Q: What does HSE06 give for Hf2CrPd [#225] (remark: without LO-TO splitting)?
A: The top optical phonon is 217 cm-1.

Task: estimate the PBEsol result for Sc4In2AlN7 [#160] (remark: without LO-TO splitting).
Answer: top optical phonon 661 cm-1

Q: What does Stillinger-Weber (force field) give for Hg3ZnSTe3 [#160] ((11-20) in-plane biaxial strain of +2.4%, no out-of-plane cell relaxation) (remark: without LO-TO splitting)?
A: The top optical phonon is 365 cm-1.

Q: What does r²SCAN give for AgTl2AlF6 [#225] (remark: without LO-TO splitting)?
A: The top optical phonon is 562 cm-1.